Computed values

LDA gives Hf2TaRh3Zn6 (Cmm2) (remark: doubtful: it includes the strain energy of another functional's geometry) an excess enthalpy over a mechanical mixture of P4mm TaRhZn2 and P4mm HfRhZn2 of 5.679 meV/atom.